First-principles data

rock-salt YS [Fm-3m], -1% uniaxial strain along [110] by GGA-PBE -> near-Fermi-level density of states (DOS, window half-width ≈ 0.2 eV) 0.461 states/eV per atom, mean Fermi velocity ⟨vF⟩ 8.586 10⁵ m/s, polarization-averaged intraband plasma energy 6.754 eV, ⟨ρλ⟩ (orientational average) 9.976 10⁻¹⁶ Ω m², energy difference ΔE with respect to the unstrained lattice 0.404 meV per atom, uniaxial tensile stress (negative in compression) -0.656 GPa
WVC2 [P-3m1] by MACE-MPA-0 (machine-learned potential) (remark: without LO-TO splitting) -> highest Γ-point phonon frequency 633 cm-1
BGaP2 [R3m, rhombohedral] by r2SCAN meta-GGA -> calculated VBM–CBM gap 0.6 eV
ordered Sc0.25Al0.5Ga0.25N [R-3m, rhombohedral] by GGA-PBEsol -> mass density 5.010 g cm⁻³, mean distance to the closest neighbouring atom 2.082 angstrom, length of lattice vector a 2.979 angstrom, c-axis length 29.06 angstrom, average distance from the Al site to its 6 nearest neighbors 2.062 angstrom